Simulation summary

r2SCAN meta-GGA predicts that Ag5Zn4Al (space group No. 123) has a volume of 15.6 Å³/atom. HSE06 hybrid DFT predicts that DyICl2 (space group C2/m) (remark: 4f levels left out) has a calculated least direct gap of 4.63 eV and a calculated band gap with spin-orbit coupling of 4.21 eV.